Calculated properties

Formula & Space group & Method & Result \\
\hline
Y$_3$Zn$_2$In$_4$ & C2/m, no. 12 & r²SCAN & field gradient Vzz (Zn) 4.25 ×10²¹ V/m²; field gradient's asymmetry (Zn) 0.04; quadrupole coupling size (Zn) 12.5 MHz; highest NQR line (Zn) 3.76 MHz \\
Sc$_4$Pd$_3$Ge & R$\bar{3}$m, no. 166 & r²SCAN & field gradient Vzz (Ge) -0.82 ×10²¹ V/m²; field gradient's asymmetry (Ge) 0.00; quadrupole coupling size (Ge) 3.87 MHz; highest NQR line (Ge) 0.645 MHz \\
Mg$_2$Sc$_3$VS$_8$ & R$\bar{3}$m, no. 166 & r²SCAN & field gradient Vzz (Mg) 0.152 ×10²¹ V/m²; field gradient's asymmetry (Mg) 0.82; quadrupole coupling size (Mg) 0.730 MHz; highest NQR line (Mg) 0.199 MHz; field gradient Vzz (Sc) 0.74 ×10²¹ V/m²; field gradient's asymmetry (Sc) 0.24 \\
Mg$_2$Ag$_5$Ga$_4$ & Immm, no. 71 & r²SCAN & field gradient Vzz (Mg) 0.90 ×10²¹ V/m²; field gradient's asymmetry (Mg) 0.55; quadrupole coupling size (Mg) 4.34 MHz; highest NQR line (Mg) 1.23 MHz; field gradient Vzz (Ga) -7.22 ×10²¹ V/m²; field gradient's asymmetry (Ga) 0.07 \\
LaCuSnTeSe$_2$ & Cmcm, no. 63 & r²SCAN+rVV10 & field gradient Vzz (La) 1.93 ×10²¹ V/m²; field gradient's asymmetry (La) 0.72; quadrupole coupling size (La) 9.64 MHz; highest NQR line (La) 1.95 MHz; field gradient Vzz (Cu) 1.85 ×10²¹ V/m²; field gradient's asymmetry (Cu) 0.82 \\
A15 Nb$_3$Te & - & r²SCAN & field gradient Vzz (Nb) -2.13 ×10²¹ V/m²; field gradient's asymmetry (Nb) 0.00; quadrupole coupling size (Nb) 16.5 MHz; highest NQR line (Nb) 2.74 MHz; field gradient Vzz (Te) 0.00 ×10²¹ V/m² \\
Br5 Na1 Tc1 & No. 15 & r²SCAN+rVV10 & field gradient Vzz (Na) -0.83 ×10²¹ V/m²; field gradient's asymmetry (Na) 0.65; quadrupole coupling size (Na) 2.09 MHz; highest NQR line (Na) 1.12 MHz; field gradient Vzz (Tc) 9.22 ×10²¹ V/m²; field gradient's asymmetry (Tc) 0.45 \\
V2WMo & P4/mmm & r²SCAN & field gradient Vzz (Mo) 1.03 ×10²¹ V/m²; field gradient's asymmetry (Mo) 0.00; quadrupole coupling size (Mo) 0.550 MHz; highest NQR line (Mo) 0.165 MHz \\
Fe$_5$ZnAl$_2$ & I4/mmm, no. 139 & r²SCAN & field gradient Vzz (Zn) -2.68 ×10²¹ V/m²; field gradient's asymmetry (Zn) 0.00; quadrupole coupling size (Zn) 7.90 MHz; highest NQR line (Zn) 2.37 MHz; field gradient Vzz (Al) -0.89 ×10²¹ V/m²; field gradient's asymmetry (Al) 0.28 \\
K$_5$TlMo$_4$O$_{16}$ & P2/m, no. 10 & r²SCAN & field gradient Vzz (Tl) -15.0 ×10²¹ V/m²; field gradient's asymmetry (Tl) 0.21 \\
YCo2Ga & R-3m & r²SCAN & field gradient Vzz (Ga) 12.1 ×10²¹ V/m²; field gradient's asymmetry (Ga) 0.00; quadrupole coupling size (Ga) 50.0 MHz; highest NQR line (Ga) 25.0 MHz \\
NbI$_2$Br$_2$ & Immm, no. 71 & r²SCAN+rVV10 & field gradient Vzz (Nb) 1.04 ×10²¹ V/m²; field gradient's asymmetry (Nb) 0.06; quadrupole coupling size (Nb) 8.05 MHz; highest NQR line (Nb) 1.34 MHz; field gradient Vzz (Br) 11.9 ×10²¹ V/m²; field gradient's asymmetry (Br) 0.24 \\